ordered Ba0.5Ca0.5Cu4Sb2 (No. 12) was studied in r2SCAN meta-GGA, where its computed band gap equals 0.00 eV.
Within HSE06 hybrid DFT, URuB4 (No. 65) is found to have a computed band gap of 0.00 eV.
Within HSE06 hybrid DFT, Ru4Ag2CuNi5 (No. 8) (Cm order with 33% unlike pairs) is found to have a computed band gap of 0.00 eV.
Within AM05, La2SiO5 (No. 15) (+3% biaxial strain in the (001) plane, other dimensions held) is found to have a computed band gap of 4.09 eV. Experiment gives La2SiO5 (P21/c) an optical gap of 4.94 eV (undoped, indirect Tauc plot, diffuse reflectance).
Within DFT (PBEsol), ordered Mg0.5Zn0.5O (No. 12) (+1.5% biaxial strain in the (001) plane) is found to have a computed band gap of 1.88 eV. Experimentally, Mg0.5Zn0.5O (alloy) has a band gap of 4.5 eV (film).
Within DFT-LDA, HgMg2S2Te (P3m1) (+0.5% uniaxial strain along [0001]) is found to have a computed band gap of 0.00 eV.
Within B1WC, CuAgCdSiSe2Te2 (No. 40) is found to have a computed band gap of 1.02 eV.
Within r²SCAN+rVV10, CaLa3Pd2Si2 (P1) is found to have a computed band gap of 0.00 eV.
Within DD-r²SCANH, C8H6O2 (No. 14) is found to have a computed band gap of 5.26 eV.
GeF4 (No. 15) was studied in HSE06+D3, where its computed band gap equals 8.31 eV.
Within SOGGA, V2Co4PtGeSi4 (I4mm) (at 10 GPa) is found to have a computed band gap of 0.00 eV.
V2NiAl2B2 (No. 65) (-3% biaxial strain in the (001) plane, other dimensions held) was studied in r2SCAN meta-GGA, where its computed band gap equals 0.00 eV.